Within SevenNet-0 (machine-learned potential), TaSiC₂ in P4̄m2 is found to have a minimum optical phonon frequency ω_min at the Γ point (imaginary modes negative) of 174.8 cm^-1.

Within PET-MAD-S 1.6 (machine-learned potential), hcp Re in P63/mmc (+2.4% biaxial strain in the (0001) plane) is found to have a minimum optical phonon frequency ω_min at the Γ point (imaginary modes negative) of 112.3 cm^-1.

Within PBEsol, Nb4CN2 in I4/mmm is found to have a minimum optical phonon frequency ω_min at the Γ point (imaginary modes negative) of 153.7 cm^-1, an e-ph resistivity at 300 K (I ∥ ab) of 32.37 uOhm cm, a phonon-limited resistivity along the c axis at 300 K of 37.70 uOhm cm, a total EPC strength λ of 0.715 and an electronic MFP λ_e (T = 300 K) of 3.604 nm.

Within PBEsol, Cs₂HfI₆ in Fm3̄m is found to have a minimum optical phonon frequency ω_min at the Γ point (imaginary modes negative) of 14.45 cm^-1.